Computed values

Task: estimate the DFT (r2SCAN) result for monoclinic Ca2MgMoO6 [P21/c, #14] (at 300 K).
Answer: phonon thermal conductivity in the a direction inside one 100 nm grain 3.6 W m⁻¹ K⁻¹, lattice thermal conductivity along the b axis within a single 100 nm grain 3.4 W m⁻¹ K⁻¹ and phonon thermal conductivity in the c direction inside one 100 nm grain 3.8 W m⁻¹ K⁻¹

Q: What does r2SCAN+rVV10 give for monoclinic LaAgMgTe3 [P21/m, #11] (at 300 K)?
A: The phonon thermal conductivity in the a direction inside one 100 nm grain is 0.58 W m⁻¹ K⁻¹, the lattice thermal conductivity along the b axis within a single 100 nm grain is 1.1 W m⁻¹ K⁻¹ and the phonon thermal conductivity in the c direction inside one 100 nm grain is 0.53 W m⁻¹ K⁻¹.

Task: estimate the r2SCAN+rVV10 result for BaSb2O4 [C2/m] (at 300 K).
Answer: phonon thermal conductivity in the a direction inside one 100 nm grain 0.69 W m⁻¹ K⁻¹, lattice thermal conductivity along the b axis within a single 100 nm grain 5.7 W m⁻¹ K⁻¹ and phonon thermal conductivity in the c direction inside one 100 nm grain 0.96 W m⁻¹ K⁻¹

Task: estimate the DFT (r2SCAN) result for orthorhombic Ga2GeO4 [Ama2, #40] (at 600 K).
Answer: phonon thermal conductivity in the a direction inside one 100 nm grain 1.5 W m⁻¹ K⁻¹, lattice thermal conductivity along the b axis within a single 100 nm grain 1.4 W m⁻¹ K⁻¹ and phonon thermal conductivity in the c direction inside one 100 nm grain 2.2 W m⁻¹ K⁻¹

Q: What does DFT (r2SCAN) give for hexagonal Ba5Re3O15Cl [P63cm, #185] (at 300 K)?
A: The phonon thermal conductivity in the a direction inside one 100 nm grain is 0.63 W m⁻¹ K⁻¹, the lattice thermal conductivity along the b axis within a single 100 nm grain is 0.63 W m⁻¹ K⁻¹ and the phonon thermal conductivity in the c direction inside one 100 nm grain is 0.82 W m⁻¹ K⁻¹.

Task: estimate the r2SCAN+U result for suzukiite (BaVSi2O7) (at 600 K).
Answer: phonon thermal conductivity in the a direction inside one 100 nm grain 3.3 W m⁻¹ K⁻¹, lattice thermal conductivity along the b axis within a single 100 nm grain 1.5 W m⁻¹ K⁻¹ and phonon thermal conductivity in the c direction inside one 100 nm grain 3.5 W m⁻¹ K⁻¹

Q: What does r2SCAN+rVV10 give for orthorhombic Sr2CaTe3 [Immm, #71] (at 300 K)?
A: The phonon thermal conductivity in the a direction inside one 100 nm grain is 4.4 W m⁻¹ K⁻¹, the lattice thermal conductivity along the b axis within a single 100 nm grain is 5.2 W m⁻¹ K⁻¹ and the phonon thermal conductivity in the c direction inside one 100 nm grain is 3.8 W m⁻¹ K⁻¹.

Q: What does DFT (r2SCAN) give for layered LiRhO2 [R-3m] (at 300 K)?
A: The phonon thermal conductivity in the a direction inside one 100 nm grain is 7.1 W m⁻¹ K⁻¹, the lattice thermal conductivity along the b axis within a single 100 nm grain is 7.1 W m⁻¹ K⁻¹ and the phonon thermal conductivity in the c direction inside one 100 nm grain is 2.1 W m⁻¹ K⁻¹.